| compound | space group | theory | result |
|---|---|---|---|
| LaPd2Au | R-3m | DFT (r2SCAN) | occupation n_5d per La atom 1.9; DOS-weighted average of E − EF over occupied La 5d states -2.81 eV; occupation n_4f per La atom 0.2; DOS-weighted average of E − EF over occupied La 4f states -2.51 eV; occupation n_4d per Pd atom 9.3; DOS-weighted average of E − EF over occupied Pd 4d states -2.87 eV |
| Li2ZnS2 | P3m1 | DFT (r2SCAN) | occupation n_3d per Zn atom 10; occupied Zn 3d band centre relative to the VBM -6.15 eV; occupation n_3p per S atom 5.3; occupied S 3p band centre relative to the VBM -1.95 eV |
| KNbMoO6 | P3 | DFT (r2SCAN) | occupation n_2p per O atom 4.8; occupied O 2p band centre relative to the VBM -1.74 eV |
| Pb13O10Br6 | C2/c | DFT (r2SCAN) | occupation n_4p per Br atom 5.4; occupied Br 4p band centre relative to the VBM -2.09 eV |
| Y2Pt2BiSb | Pm | DFT (r2SCAN) | occupation n_4d per Y atom 2.1; DOS-weighted average of E − EF over occupied Y 4d states -3.07 eV; occupation n_5d per Pt atom 9.0; DOS-weighted average of E − EF over occupied Pt 5d states -3.87 eV; occupation n_6s per Bi atom 1.7; DOS-weighted average of E − EF over occupied Bi 6s states -11.82 eV |
| Zr2Cu2Ag | P4/mbm | DFT (r2SCAN) | occupation n_4d per Zr atom 3.2; DOS-weighted average of E − EF over occupied Zr 4d states -2.03 eV; occupation n_3d per Cu atom 9.6; DOS-weighted average of E − EF over occupied Cu 3d states -3.69 eV; occupation n_4d per Ag atom 9.7; DOS-weighted average of E − EF over occupied Ag 4d states -5.02 eV |
| CsCO2F | P21/m | DFT (r2SCAN) | occupation n_2p per F atom 5.5; occupied F 2p band centre relative to the VBM -3.91 eV |
| Sr2Au3Sn5 | Ibam | DFT (r2SCAN) | occupation n_5d per Au atom 9.7; DOS-weighted average of E − EF over occupied Au 5d states -5.09 eV; occupation n_5s per Sn atom 1.6; DOS-weighted average of E − EF over occupied Sn 5s states -7.43 eV; occupation n_5p per Sn atom 3.0; DOS-weighted average of E − EF over occupied Sn 5p states -3.21 eV |
| CsK3Cu2As2 | Pm | r²SCAN+rVV10 | occupation n_4s per As atom 1.7; occupied As 4s band centre relative to the VBM -9.83 eV; occupation n_4p per As atom 4.6; occupied As 4p band centre relative to the VBM -1.54 eV |
| Ta5Cu4Ge4 | I4/m | DFT (r2SCAN) | occupation n_5d per Ta atom 4.2; DOS-weighted average of E − EF over occupied Ta 5d states -2.63 eV; occupation n_3d per Cu atom 9.7; DOS-weighted average of E − EF over occupied Cu 3d states -3.73 eV; occupation n_4s per Ge atom 1.3; DOS-weighted average of E − EF over occupied Ge 4s states -10.19 eV |
| TiMoS3 | P21/m | DFT (r2SCAN) | occupation n_3d per Ti atom 2.8; DOS-weighted average of E − EF over occupied Ti 3d states -3.17 eV; occupation n_4d per Mo atom 5.2; DOS-weighted average of E − EF over occupied Mo 4d states -3.49 eV; occupation n_3p per S atom 4.5; DOS-weighted average of E − EF over occupied S 3p states -4.44 eV |
| Ca2GaTcO6 | P21/c | DFT (r2SCAN) | occupation n_4s per Ga atom 0.5; DOS-weighted average of E − EF over occupied Ga 4s states -7.64 eV; occupation n_4p per Ga atom 0.7; DOS-weighted average of E − EF over occupied Ga 4p states -5.46 eV; occupation n_4d per Tc atom 4.6; DOS-weighted average of E − EF over occupied Tc 4d states -4.44 eV |